Fe3Si(100) (Fm-3m) on BaZrN2(001) (P4/nmm) by r²SCAN+rVV10 (remark: this method failed a lab check: work of separation) => work of interfacial separation 1.88 J m⁻²
P-3m1 Ti2O(0001) on P-3m1 HfS2(0001) by r²SCAN+rVV10 (remark: this method failed a lab check: work of separation) => work of interfacial separation 2.65 J m⁻²